Computed values

1. orthorhombic Re$_3$B (space group Cmcm): PET-MAD, Reuss's bound at 300 K, on a structure that the potential relaxed and DFT didn't K$_0$ 272 GPa [expt.: bulk modulus = 409 GPa (high-pressure X-ray diffraction)]
2. Magnéli phase W$_{10}$O$_{29}$: MS2 net magnetic moment μ 0.00 μ_B/atom